Within DFT (r2SCAN), HfO2 with a largely disordered RhTi overlayer, with 2 O/nm² at the interface (remark: a learned potential made the glass; this method failed its lab check) is found to have an EWF of 4.133 eV.
Within DFT (r2SCAN), crystalline Os3Cu on amorphous HfO2 with 2 O/nm² between them (remark: a learned potential made the glass; this method failed its lab check) is found to have an EWF of 4.859 eV.
crystalline TiYC2 on amorphous ZrO2 with 4.5 O/nm² between them was studied in DFT (r2SCAN) (remark: a learned potential made the glass; this method failed its lab check), where its EWF equals 3.726 eV.
Within DFT (r2SCAN), largely disordered ScV on amorphous HfO2 with 2 O/nm² between them (remark: a learned potential made the glass; this method failed its lab check) is found to have an EWF of 3.291 eV.